When a surface Hf atom (bonded to 4 F and 4 O; 2.3 Å below the adsorbate-free surface's top heavy atom) beside intact adsorbed MoO2Cl2 on fluorinated monoclinic HfO2(-111), with 18.3 F per nm² (coverage 0.76 per nm²) is calculated with r2SCAN on r2SCAN+rVV10 geometries (remark: the surface is metastable, as it has a lower form; a bond of the surface opens), the Hf Bader charge (ground state) is 2.74 e and the Hf Bader charge (core-hole state, incl. hole charge) is 2.92 e.